{"compound": "Al5P2Sb3", "space_group": "I-4m2", "system": "(100) surface, 6.2 Å film", "method": "HSE12s", "electron affinity [eV]": 4.99}
{"compound": "monoclinic Sc2Se3", "space_group": "P21/m", "system": "(010) surface plane, 9.5 Å thick layer", "method": "hybrid DFT (HSE06)", "surface energy [J/m²]": 0.71}
{"compound": "monoclinic Sn4Se3SC4N4F4", "space_group": "Pm", "method": "rev-vdW-DF2", "energy of mixing from SnSCNF and SnSeCNF in the Pnma structure [meV/atom]": 0.105}
{"compound": "hexagonal ordered Sn0.5Ge0.5", "space_group": "P63/mmc", "method": "r2SCAN+D3(BJ)", "density of states within about 0.2 eV of the Fermi level [states/eV per atom]": 0.018}
{"compound": "tetragonal ordered In0.2Ga0.4Al0.4P", "space_group": "I-4m2", "system": "point defect Cd_Ga, site fraction 1/6", "method": "DFT (r2SCAN)", "substitution energy [eV]": 1.61}
{"compound": "rhombohedral SrNi2TeO6", "space_group": "R3", "system": "point defect V_Ni^{0} (site 2 of 2), periodic cell with 40 atoms", "method": "r2SCAN0", "calculated widest gap near the Fermi level [eV]": 2.689, "calculated gap between filled and empty levels [eV]": 1.027, "net spin moment of the cell [μB]": 0.000, "largest spin moment on one atom [μB]": 1.774}
{"compound": "monoclinic Sr2Ag2In", "space_group": "C2/c", "method": "DFT (r2SCAN)", "remark": "doubtful: it includes the strain energy of another functional's geometry", "energy of formation [eV per atom]": -0.39}
{"compound": "orthorhombic Ta3Nb4N7", "space_group": "Amm2", "system": "point defect Hf_Nb (site 4 of 4), x_Hf = 12.5%", "method": "mBEEF", "density of states within about 0.4 eV of the Fermi level [states/eV per atom]": 0.210}
{"compound": "orthorhombic ordered Ga0.4Al0.6P0.2As0.8", "space_group": "Imm2", "system": "(010) surface plane, 8.0 Å thick layer", "method": "hybrid DFT (HSE06)", "calculated band gap [eV]": 1.76}
{"compound": "trigonal AgMnSe2", "space_group": "P-3m1", "system": "(10-10) surface plane, 6.5 Å thick layer", "method": "DFT (r2SCAN)", "density of states within about 0.2 eV of the Fermi level [states/eV per atom]": 0.351, "spin polarisation near the Fermi level [%]": 99.49, "largest spin moment on one atom [μB]": 4.130}
{"compound": "tetragonal LaAu5Ga2Sn", "space_group": "P4/mmm", "system": "point defect Zn_Ga, site fraction 1/8", "method": "DFT (PBEsol)", "density of states within about 0.4 eV of the Fermi level [states/eV per atom]": 0.404}
{"compound": "Ti10FeSb5", "space_group": "C2", "system": "neutral Ti vacancy (15-fold site), 32-atom cell", "method": "DFT (PBEsol)", "remark": "doubtful", "net spin moment of the cell [μB]": 0.000}
{"compound": "wurtzite SiC", "system": "point defect Re_Si, site fraction 1/36", "method": "HLE17", "net spin moment of the cell [μB]": 1, "largest spin moment on one atom [μB]": 0.821}
{"compound": "tetragonal YTaAl", "space_group": "P4/nmm", "system": "(100) surface plane, 10.1 Å thick layer", "method": "hybrid DFT (HSE06)", "work function [eV]": 3.51}
{"compound": "Rh2Ni", "space_group": "P-3m1", "method": "DFT (PBEsol)", "lowest optical phonon at the zone centre (negative if imaginary) [cm⁻¹]": 75.66}
{"compound": "tetragonal ordered Ba0.2Ca0.8Pd", "space_group": "P4/mmm", "method": "DFT (PBEsol)", "density of states within about 0.4 eV of the Fermi level [states/eV per atom]": 0.371}